DFT results

## AuAlSn2 (P-3m1), (11-20) slab, thickness t = 4.5 Å
PBE results
D(E) averaged from about 0.2 eV below to about 0.2 eV above E_F: 0.361 states/eV per atom

## S-phase MgCuAl2, (001) slab, thickness t = 3.5 Å
BLYP results
D(E) averaged from about 0.2 eV below to about 0.2 eV above E_F: 0.838 states/eV per atom

## RuO2 (I41/amd), (110) surface, 4.0 Å film
PBEsol results
D(E) averaged from about 0.2 eV below to about 0.2 eV above E_F: 1.316 states/eV per atom

## D019 WCo3, (0001) slab, thickness t = 6.1 Å
PBE results
D(E) averaged from about 0.2 eV below to about 0.2 eV above E_F: 0.990 states/eV per atom
degree of spin polarisation around E_F: -55.61 %
max. atomic spin moment m_s: 0.793 μB

## CaAg (Cmcm), (010) slab, thickness t = 22.8 Å
r2SCAN results
remark: doubtful
D(E) averaged from about 0.2 eV below to about 0.2 eV above E_F: 0.633 states/eV per atom

## B2 MgY (Pm-3m), (110) slab, thickness t = 10.8 Å
PBE results
D(E) averaged from about 0.2 eV below to about 0.2 eV above E_F: 1.344 states/eV per atom

## Co6MoSi6 (P6/mmm), (10-11) slab, thickness t = 7.3 Å
PBE results
D(E) averaged from about 0.2 eV below to about 0.2 eV above E_F: 0.804 states/eV per atom

## PtNiSiGe (P2_1), (100) slab, thickness t = 10.8 Å
LDA results
D(E) averaged from about 0.2 eV below to about 0.2 eV above E_F: 0.392 states/eV per atom

## Mo2Fe, slab cut parallel to the (001) plane, ~13 Å slab cut parallel to the {110} planes of the cubic parent structure
optB86b-vdW results
D(E) averaged from about 0.2 eV below to about 0.2 eV above E_F: 0.936 states/eV per atom
degree of spin polarisation around E_F: 2.62 %
max. atomic spin moment m_s: 2.172 μB

## TiCu (P-6m2), (11-20) slab, thickness t = 6.8 Å
BLYP results
D(E) averaged from about 0.2 eV below to about 0.2 eV above E_F: 1.262 states/eV per atom

## TiSi (Cmmm), (010) slab, thickness t = 6.2 Å
r2SCAN+rVV10 results
D(E) averaged from about 0.2 eV below to about 0.2 eV above E_F: 0.702 states/eV per atom

## TiAl2, (010) film, about 12 Å thick, with Si for the outermost Al
LDA results
D(E) averaged from about 0.2 eV below to about 0.2 eV above E_F: 0.568 states/eV per atom

## RhGe (Pnma)
PBEsol results
D(E) averaged from about 0.2 eV below to about 0.2 eV above E_F: 0.434 states/eV per atom

## Cd2NF (R-3m), (11-20) surface, 3.5 Å film
RPBE results
D(E) averaged from about 0.2 eV below to about 0.2 eV above E_F: 0.344 states/eV per atom

## Ru2Ir (Immm), (100) surface, 8.1 Å film
r2SCAN results
D(E) averaged from about 0.2 eV below to about 0.2 eV above E_F: 1.305 states/eV per atom

## C49 ZrSi2, (001) slab, thickness t = 7.3 Å
PBE results
remark: doubtful
D(E) averaged from about 0.2 eV below to about 0.2 eV above E_F: 0.384 states/eV per atom

## PdAu (R-3m), (11-20) slab, thickness t = 5.6 Å
r2SCAN results
remark: doubtful
D(E) averaged from about 0.2 eV below to about 0.2 eV above E_F: 0.932 states/eV per atom

## TiRuNiGa (P4mm), (110) slab, thickness t = 4.3 Å
PBEsol results
D(E) averaged from about 0.2 eV below to about 0.2 eV above E_F: 0.763 states/eV per atom

## ScSb, slab cut parallel to the (001) plane, thickness ≈ 12 Å, Y substituted for the outermost Sc
LDA (VWN) results
D(E) averaged from about 0.2 eV below to about 0.2 eV above E_F: 0.208 states/eV per atom

## PdNiSeTe (P3m1), (11-20) slab, thickness t = 5.9 Å
LDA results
D(E) averaged from about 0.2 eV below to about 0.2 eV above E_F: 0.595 states/eV per atom

## Al4C2Si (R-3m)
vdW-DF-cx results
D(E) averaged from about 0.2 eV below to about 0.2 eV above E_F: 0.237 states/eV per atom

## mäkinenite (NiSe), (11-20) slab, thickness t = 4.9 Å
PBE results
D(E) averaged from about 0.2 eV below to about 0.2 eV above E_F: 0.730 states/eV per atom

## RuRhCo2 (P4/mmm), (110) slab, thickness t = 5.6 Å
PBE results
D(E) averaged from about 0.2 eV below to about 0.2 eV above E_F: 2.115 states/eV per atom
degree of spin polarisation around E_F: -29.11 %
max. atomic spin moment m_s: 1.584 μB

## IrCoAl2 (Fm-3m), (110) slab, thickness t = 8.3 Å
LDA results
D(E) averaged from about 0.2 eV below to about 0.2 eV above E_F: 0.631 states/eV per atom

## FeB-type YNi (Pnma), (010) slab, thickness t = 8.1 Å
r2SCAN results
D(E) averaged from about 0.2 eV below to about 0.2 eV above E_F: 0.693 states/eV per atom

## Heusler Ru2FeSn, (110) slab, thickness t = 6.5 Å
WC results
D(E) averaged from about 0.2 eV below to about 0.2 eV above E_F: 1.063 states/eV per atom
degree of spin polarisation around E_F: 10.89 %
max. atomic spin moment m_s: 2.957 μB

## IrCo (C2/m), (001) surface, 12.9 Å film
PBEsol results
D(E) averaged from about 0.2 eV below to about 0.2 eV above E_F: 1.482 states/eV per atom
degree of spin polarisation around E_F: -15.99 %
max. atomic spin moment m_s: 1.483 μB

## NiCu (C2/m)
revPBE results
D(E) averaged from about 0.2 eV below to about 0.2 eV above E_F: 1.042 states/eV per atom
Fermi-surface average of v_F: 2.432 10⁵ m/s
degree of spin polarisation around E_F: -43.59 %
max. atomic spin moment m_s: 0.214 μB

## rock-salt LuS (Fm-3m)
PBEsol results
D(E) averaged from about 0.2 eV below to about 0.2 eV above E_F: 0.406 states/eV per atom
Fermi-surface average of v_F: 9.551 10⁵ m/s

## TiSi2, slab cut parallel to the (001) plane, thickness ≈ 11 Å, Hf substituted for the outermost Ti
LDA results
D(E) averaged from about 0.2 eV below to about 0.2 eV above E_F: 0.466 states/eV per atom

## hexagonal WC, (11-20) slab, thickness t = 7.3 Å
PBE results
D(E) averaged from about 0.2 eV below to about 0.2 eV above E_F: 0.404 states/eV per atom

## Au (Fm-3m), (001) surface, 8.3 Å film
r2SCAN results
D(E) averaged from about 0.2 eV below to about 0.2 eV above E_F: 0.268 states/eV per atom